Calculated properties

S diffusion along the Σ9 (114)[1-10] symmetric tilt grain boundary in fcc Cu / r2SCAN meta-GGA (remark: this method missed its lab check) / migration barrier of the pair of substitutional S and a vacancy on Cu sites (along [1-10]): 0.62 eV / migration barrier of the pair of substitutional S and a vacancy on Cu sites (along [22-1]): 0.87 eV / migration barrier of the S interstitial or interstitialcy (along [1-10]): 0.35 eV / migration barrier of the S interstitial or interstitialcy (along [22-1]): 1.25 eV
diffusion of S in the plane of the coincidence interface of Cu(111) with Si-terminated 3C-SiC(111), coincidence-site match of 13:9 surface cells, θ = 13.9°, SiC strain -1.4%, -1.4% / GGA-PBEsol (remark: the same calculation in r2SCAN missed its lab check; an idealized interface) / migration barrier of the pair of substitutional S and a vacancy on Cu sites (along [-101]): 1.44 eV / migration barrier of the pair of substitutional S and a vacancy on Cu sites (along [1-21]): 1.44 eV